Computed values

[DFT-r2SCAN] AlGaZnNi₃ in P3m1: density = 7.97 g/cm³, energy above competing phases = 11 meV/atom, cohesive energy = 4.08 eV/atom, states at Fermi level = 0.47 per eV per atom
[r2SCAN+rVV10] Al₇As₅S₃ in Pmc2₁: net magnetic moment = 0.00 μB/atom
[DFT-r2SCAN] Sc3ZrP4 in Cmmm: density = 3.89 g/cm³, energy above competing phases = -1 meV/atom, cohesive energy = 5.59 eV/atom, states at Fermi level = 0.21 per eV per atom
[r2SCAN+rVV10] Nb₂Ra₂O₇ in Cmc2₁: volume = 15.6 Å³/atom
[DFT-r2SCAN] ZnHfSi in Pnma: net magnetic moment = 0.00 μB/atom
[DFT-HSE06] CsRbTaVN4 in I-4: calculated band gap = 2.15 eV
[DFT-r2SCAN] Ir₄TaGe in P2₁/m: formation energy = -0.52 eV/atom
[an optimally tuned hybrid (PBE-based)] GaBe₂PN₄ in I-42m: tuned share of exact exchange at short range = 27.6 %, spread of the Wannier function that it's tuned on = 1.31 Å²